orthorhombic Rb$_3$VS$_4$ [Pnma] / r2SCAN+rVV10 shifted to the HSE06 gap / RI at 589 nm (along a): 2.29 / real part of the refractive index for E ∥ b at 589 nm: 2.33 / c-axis refractive index at 589 nm: 2.29
tetragonal Ba$_5$Sb$_2$O$_2$ [P4/mmm] / r2SCAN+rVV10 shifted to the HSE06 gap / refractive index perpendicular to the c axis at 589 nm: 2.89 / c-axis refractive index at 589 nm: 2.99
rhombohedral Th$_2$H$_2$SeS$_2$ [R$\bar{3}$m] / r2SCAN+rVV10 shifted to the HSE06 gap / refractive index perpendicular to the c axis at 589 nm: 2.80 / c-axis refractive index at 589 nm: 2.69
C2H8CdCl2N4S2 [Pmn21] / r2SCAN+rVV10 shifted to the HSE06 gap / RI at 589 nm (along a): 1.99 / real part of the refractive index for E ∥ b at 589 nm: 1.94 / c-axis refractive index at 589 nm: 1.72
triclinic C$_{12}$H$_{12}$BiCl$_3$N$_2$ [P$\bar{1}$] / r2SCAN+rVV10 shifted to the HSE06 gap / index of refraction at 589 nm for light polarized 37° from the c-axis: 1.75 / 589 nm refractive index along an indicatrix axis inclined at 38° to b: 1.93 / refractive index n at 57° from [100] (λ = 589 nm): 1.96
Co3Mn3Nb2O16 [P1] / r2SCAN+U shifted to the HSE06 gap / refractive index approximately perpendicular to (001) at a wavelength of 589 nm: 2.59 / 589 nm refractive index along an indicatrix axis inclined at 8° to b: 2.69 / 589 nm index of refraction with vibration direction approximately normal to (100): 2.77
trigonal AgMgCrCl$_6$ [P$\bar{3}$1c] / r2SCAN+U shifted to the HSE06 gap / refractive index perpendicular to the c axis at 589 nm: 1.99 / c-axis refractive index at 589 nm: 1.98
monoclinic Na$_2$ZnSnO$_4$ [P2/m] / r2SCAN shifted to the HSE06 gap / refractive index approximately perpendicular to (001) at a wavelength of 589 nm: 1.80 / real part of the refractive index for E ∥ b at 589 nm: 1.87 / refractive index n at 6° from [100] (λ = 589 nm): 1.88
triclinic C$_{22}$H$_{18}$N$_4$O$_6$ [P$\bar{1}$] / r2SCAN+rVV10 shifted to the HSE06 gap / refractive index n at 46° from [100] (λ = 589 nm): 1.53 / 589 nm refractive index along an indicatrix axis inclined at 6° to b: 2.09 / index of refraction at 589 nm for light polarized 36° from the c-axis: 2.33
Tl4K3RbBr8 [R-3m, no. 166] / r2SCAN+rVV10 shifted to the HSE06 gap / refractive index perpendicular to the c axis at 589 nm: 1.93 / c-axis refractive index at 589 nm: 1.94
trigonal K$_3$Fe(PO$_4$)$_2$ [P$\bar{3}$m1] / r2SCAN+U shifted to the HSE06 gap / refractive index perpendicular to the c axis at 589 nm: 1.76 / c-axis refractive index at 589 nm: 1.75
monoclinic SrVI$_4$ [C2/m] / r2SCAN+U+rVV10 shifted to the HSE06 gap / n(589 nm) for E ⊥ bc: 2.02 / c-axis refractive index at 589 nm: 2.06 / real part of the refractive index for E ∥ b at 589 nm: 2.06
BaZnB2O5 [C2] / r2SCAN shifted to the HSE06 gap / index of refraction at 589 nm for light polarized 29° from the c-axis: 1.64 / refractive index n at 20° from [100] (λ = 589 nm): 1.70 / real part of the refractive index for E ∥ b at 589 nm: 1.71
tetragonal PbYGaCl$_6$ [P4$_2$nm] / r2SCAN+rVV10 shifted to the HSE06 gap / refractive index perpendicular to the c axis at 589 nm: 1.96 / c-axis refractive index at 589 nm: 2.00
hexagonal LiAsF$_6$·3H$_2$O [P6$_3$mc] / r2SCAN+rVV10 shifted to the HSE06 gap / refractive index perpendicular to the c axis at 589 nm: 1.44 / c-axis refractive index at 589 nm: 1.41
Li3Pm2TmSe6 [C2/m] / r2SCAN shifted to the HSE06 gap / refractive index n for 589 nm light polarised normal to (001): 2.56 / RI at 589 nm (along a): 2.72 / real part of the refractive index for E ∥ b at 589 nm: 2.72
triclinic Y(NH$_3$)Br$_3$ [P$\bar{1}$] / r2SCAN+rVV10 shifted to the HSE06 gap / refractive index n at 13° from [100] (λ = 589 nm): 1.80 / index of refraction at 589 nm for light polarized 38° from the c-axis: 1.82 / 589 nm refractive index along an indicatrix axis inclined at 49° to b: 1.86
triclinic NaMn(CO$_3$)$_2$ [P$\bar{1}$] / r2SCAN+U shifted to the HSE06 gap / index of refraction at 589 nm for light polarized 46° from the c-axis: 1.60 / refractive index at 589 nm in another direction 46° from the c axis: 1.92 / refractive index n at 21° from [100] (λ = 589 nm): 2.08
Li4VO4F [Cc] / r2SCAN shifted to the HSE06 gap / index of refraction at 589 nm for light polarized 28° from the c-axis: 1.75 / real part of the refractive index for E ∥ b at 589 nm: 1.76 / refractive index n at 28° from [100] (λ = 589 nm): 1.77
monoclinic Li$_2$Cr$_2$O$_7$·2H$_2$O [C2/c] / r2SCAN shifted to the HSE06 gap / index of refraction at 589 nm for light polarized 33° from the c-axis: 1.88 / real part of the refractive index for E ∥ b at 589 nm: 1.99 / refractive index n at 27° from [100] (λ = 589 nm): 2.06
superfluorous phase B (Mg$_{10}$Si$_3$O$_{14}$F$_4$) / r2SCAN shifted to the HSE06 gap / RI at 589 nm (along a): 1.62 / real part of the refractive index for E ∥ b at 589 nm: 1.61 / c-axis refractive index at 589 nm: 1.61
monoclinic Hg$_2$InF$_8$ [C2/m] / r2SCAN+rVV10 shifted to the HSE06 gap / real part of the refractive index for E ∥ b at 589 nm: 1.32 / refractive index n at 19° from [100] (λ = 589 nm): 1.57 / index of refraction at 589 nm for light polarized 34° from the c-axis: 1.93
monoclinic La$_3$PO$_3$ [C2/m] / r2SCAN shifted to the HSE06 gap / refractive index n at 6° from [100] (λ = 589 nm): 2.64 / refractive index approximately perpendicular to (001) at a wavelength of 589 nm: 2.76 / real part of the refractive index for E ∥ b at 589 nm: 3.70
monoclinic Na$_3$AlTe$_3$ [P2$_1$/c] / r2SCAN+rVV10 shifted to the HSE06 gap / real part of the refractive index for E ∥ b at 589 nm: 2.40 / refractive index n at 51° from [100] (λ = 589 nm): 2.43 / index of refraction at 589 nm for light polarized 22° from the c-axis: 2.45
Tl2NiAs2O6 [P-1] / r2SCAN+U+rVV10 shifted to the HSE06 gap / refractive index approximately perpendicular to (001) at a wavelength of 589 nm: 2.08 / refractive index n at 8° from [100] (λ = 589 nm): 2.12 / 589 nm refractive index along an indicatrix axis inclined at 12° to b: 2.26
orthorhombic ordered Sr$_{1.5}$Ca$_{0.5}$Bi [Ibam] / r2SCAN+rVV10 shifted to the HSE06 gap / RI at 589 nm (along a): 2.98 / real part of the refractive index for E ∥ b at 589 nm: 3.12 / c-axis refractive index at 589 nm: 2.96
monoclinic AgCrTiS$_4$ [P2/m] / r2SCAN shifted to the HSE06 gap / refractive index n at 36° from [100] (λ = 589 nm): 3.24 / real part of the refractive index for E ∥ b at 589 nm: 3.08 / index of refraction at 589 nm for light polarized 34° from the c-axis: 3.70
tetragonal BiGa$_2$Te$_4$ [I4/m] / r2SCAN+rVV10 shifted to the HSE06 gap / refractive index perpendicular to the c axis at 589 nm: 4.06 / c-axis refractive index at 589 nm: 3.56
monoclinic K$_3$Ni$_2$AsO$_6$ [C2/m] / r2SCAN+U shifted to the HSE06 gap / refractive index n for 589 nm light polarised normal to (001): 1.86 / real part of the refractive index for E ∥ b at 589 nm: 1.94 / RI at 589 nm (along a): 1.94
orthorhombic Na$_3$AuO$_2$ [Ibam] / r2SCAN shifted to the HSE06 gap / RI at 589 nm (along a): 2.07 / real part of the refractive index for E ∥ b at 589 nm: 2.06 / c-axis refractive index at 589 nm: 2.29
tetragonal LiPaPN [P4/nmm] / r2SCAN shifted to the HSE06 gap / refractive index perpendicular to the c axis at 589 nm: 4.59 / c-axis refractive index at 589 nm: 4.73
orthorhombic NaPtRhO$_4$ [Imma] / r2SCAN shifted to the HSE06 gap / RI at 589 nm (along a): 2.49 / real part of the refractive index for E ∥ b at 589 nm: 2.52 / c-axis refractive index at 589 nm: 2.53